DFT results

Task: estimate the LDA on r2SCAN+rVV10 geometries result for a free-standing (001) film of 6 cation layers cut from polar orthorhombic (Pca21) HfO2 (polar axis c, 1×2 cell, with 2 × (OH⁻ added on the positive face and H⁺ added on the negative face), doped with 2 In for Hf and 1 O vacancy per 52 Å² cell, dopants in the outermost cation layer at the polarization's negative face) (remark: the same calculation in r2SCAN+rVV10 missed its lab check).
Answer: segregation energy from the film's middle (negative if favorable) -0.550 eV per In